[ωB97X-D3(BJ)] transition state of the gas-phase silylation Co(tmeda)Cl2 + SiH4 → Co(tmeda)(SiH3)Cl + HCl, quartet path; tmeda: tetramethylethylenediamine: r_Co–Cl (breaking bond) = 2.75 Å, Mayer bond order for the Co-Cl bond being cleaved = 0.32, r_H–Si (breaking bond) = 1.86 Å, Mayer bond order for the H-Si bond being cleaved = 0.30, forming Co–Si bond length = 2.52 Å, Co–Si Mayer bond order (forming bond) = 0.62